Formula  System  Theory  Remark  log10 of the uptake rate ratio of Cu(111) to SiO2 at 150 °C
bare Cu(111) versus amorphous SiO2 with 4.1 OH per nm²  initial uptake of HfCl4 after the inhibitor CF3COOH (100 Pa; a full layer wherever it stays), precursor at 10 Pa  transition-state theory on optB88-vdW//r2SCAN+rVV10 (no better than guessing on published processes)  r2SCAN+rVV10 missed its lab check on sticking probabilities; first steps on ideal surfaces, not a film's selectivity; one patch of a glass that a learned potential made; the slab has a lower form; this approach missed its lab check on selectivity; uptake on Cu(111) is rough  -20.0